First-principles data

HSE06@PBE predicts that delta-HAlO2 in Pmn21 (P = 10 GPa) has a calculated band gap of 8.23 eV.
HSEsol gives Sc2Sn2O7 in Fd-3m a calculated band gap of 4.43 eV.
HSE06@PBE gives WMoO6 in P21 (-1% biaxial strain in the (001) plane) a calculated band gap of 3.16 eV.
SCAN predicts that wurtzite CdO (remark: doubtful: so small a gap may close between the k-points) has a calculated band gap of 0.08 eV. As measured, CdO (Fm-3m) has an optical gap of 2.5 eV.